Simulation summary

Task: estimate the r2SCAN+rVV10 result for perovskite-phase SrTiO3 with Ba occupying 1 of the Sr sites in 4 formula units ((001) film clamped to the lattice of SrVO3, space group Cmm2) (remark: not checked against measurements; for one orientation of the dopants).
Answer: mean bond distance around Ba 2.763 Å, shortest Ba bond length 2.683 Å, CN_eff(Ba) 11.5, greatest distance of any Ba atom from its ideal site 0.10 Å, mean bond distance around Sr 2.724 Å and shortest Sr bond length 2.577 Å

Task: estimate the r2SCAN+rVV10 result for perovskite-phase BaTiO3 with Hf occupying 1 of the Ti sites in 8 formula units (stress-free, space group R3m) (remark: not checked against measurements).
Answer: mean bond distance around Ba 2.845 Å, shortest Ba bond length 2.765 Å, CN_eff(Ba) 11.9, greatest distance of any Ba atom from its ideal site 0.12 Å, mean bond distance around Ti 1.946 Å and shortest Ti bond length 1.861 Å

Q: What does r2SCAN+rVV10 give for perovskite-phase SrTiO3 with Ba occupying 1 of the Sr sites in 4 formula units ((001) film at -3% biaxial strain, space group Cmm2) (remark: not checked against measurements; for one orientation of the dopants)?
A: The mean bond distance around Ba is 2.758 Å, the shortest Ba bond length is 2.669 Å, the CN_eff(Ba) is 11.4, the greatest distance of any Ba atom from its ideal site is 0.11 Å, the mean bond distance around Sr is 2.717 Å and the shortest Sr bond length is 2.558 Å.

Task: estimate the r2SCAN+rVV10 result for perovskite-phase BaTiO3 with Sn occupying 5 of the Ti sites in 8 formula units (one quasi-random cell, stress-free, space group Amm2) (remark: not checked against measurements).
Answer: mean bond distance around Ba 2.883 Å, shortest Ba bond length 2.827 Å, CN_eff(Ba) 12.0, greatest distance of any Ba atom from its ideal site 0.06 Å, mean bond distance around Ti 1.950 Å and shortest Ti bond length 1.842 Å

Task: estimate the r2SCAN+rVV10 result for perovskite BaZrO3 ((001) film at -2% biaxial strain, space group I4/mcm) (remark: not checked against measurements).
Answer: mean bond distance around Ba 2.901 Å, shortest Ba bond length 2.792 Å, CN_eff(Ba) 11.1, greatest distance of any Ba atom from its ideal site 0.00 Å, mean bond distance around Zr 2.086 Å and shortest Zr bond length 2.070 Å

Q: What does r2SCAN+rVV10 give for perovskite SrTiO3 with 3 Ba for Sr in 4 formula units (lowest arrangement found, (001) film clamped to the lattice of SrMoO3, space group Pm) (remark: not checked against measurements; for one orientation of the dopants)?
A: The mean bond distance around Ba is 2.815 Å, the shortest Ba bond length is 2.748 Å, the CN_eff(Ba) is 11.9, the greatest distance of any Ba atom from its ideal site is 0.09 Å, the mean bond distance around Sr is 2.779 Å and the shortest Sr bond length is 2.688 Å.

Q: What does r2SCAN+rVV10 give for the 180° DW on (110) in tetragonal BaTiO3 (at -3% biaxial strain across the polar axis)?
A: The ⟨d(Ba)⟩ in the domain interior is 2.831 Å, the ⟨d(Ti)⟩ in the domain interior is 1.913 Å, the avg. Ba bond length, DW region is 2.830 Å, the avg. Ti bond length, DW region is 1.913 Å, the Ba mean bond length (moving domain wall, transition state) is 2.829 Å and the Ti mean bond length (moving domain wall, transition state) is 1.944 Å.